Computed values

Ga2S3 [Imm2], interstitial H, in the growth that favours it most
functional: r2SCAN with HSE06 band edges
E_f(q = +1, EF = E_VBM): -0.24 eV
E_f(q = -1, EF = E_VBM): 3.49 eV

ScAlTeO6 [P-31c], F on O's site, in the growth that favours it most
functional: r2SCAN with HSE06 band edges
remark: further charges may be stable
E_f(q = +1, EF = E_VBM): -1.78 eV
E_f(q = 0, EF = E_VBM): 1.91 eV
E_f(q = -1, EF = E_VBM): 5.42 eV

copper selenophosphate [I-42m], substitutional lithium impurity at the copper site, Wyck. 2a, frac. coords. 0 0 0, most defect-favoring growth limit
functional: r2SCAN with HSE06 band edges
E_f(q = 0, EF = E_VBM): 0.08 eV

Cu3PSSe3 [Cm], interstitial sulfur, under the most favorable growth conditions for the defect
functional: r2SCAN with HSE06 band edges
remark: further charges may be stable
E_f(q = +2, EF = E_VBM): 2.74 eV
E_f(q = 0, EF = E_VBM): 2.24 eV
E_f(q = -1, EF = E_VBM): 3.61 eV
E_f(q = -2, EF = E_VBM): 4.98 eV

Nb2O15P4 [P2_1], interstitial oxygen, under the most favorable growth conditions for the defect
functional: r2SCAN with HSE06 band edges
remark: further charges may be stable
E_f(q = +4, EF = E_VBM): -2.22 eV
E_f(q = +3, EF = E_VBM): -2.59 eV
E_f(q = +2, EF = E_VBM): -1.43 eV
E_f(q = +1, EF = E_VBM): -0.47 eV
E_f(q = 0, EF = E_VBM): 1.77 eV
E_f(q = -2, EF = E_VBM): 8.56 eV

AlO9V3 [C2/c], substitutional silicon impurity at the aluminum site, under the most favorable growth conditions for the defect
functional: r2SCAN with HSE06 band edges
remark: further charges may be stable
E_f(q = +1, EF = E_VBM): -1.80 eV
E_f(q = 0, EF = E_VBM): 1.25 eV

aluminum tantalate [C2/m], substitutional silicon impurity at the aluminum site, under the most favorable growth conditions for the defect
functional: r2SCAN with HSE06 band edges
remark: further charges may be stable
E_f(q = +1, EF = E_VBM): -3.14 eV
E_f(q = 0, EF = E_VBM): 1.83 eV

B2CS [I-42d], hydrogen at an interstitial site, under the most favorable growth conditions for the defect
functional: r2SCAN with HSE06 band edges
E_f(q = +1, EF = E_VBM): 1.68 eV
E_f(q = -1, EF = E_VBM): 4.75 eV